Simulation summary

formula & system & functional & remark & lowest-energy charge state with the Fermi level at the valence-band maximum of orthorhombic Hf$_{0.5}$Zr$_{0.5}$O$_{2}$ [e] & favored charge state at E$_{F}$ = E$_{C}$ of orthorhombic Hf$_{0.5}$Zr$_{0.5}$O$_{2}$ [e] \\
\hline
O vacancy with added F near the interface of orthorhombic Hf0.5Zr0.5O2(100) on amorphous SiO2 & located 0.7 Å inside the orthorhombic Hf$_{0.5}$Zr$_{0.5}$O$_{2}$ layer from interface 1 & HSE06 & one site in one model; shallow levels aren't counted & 1 & -1 \\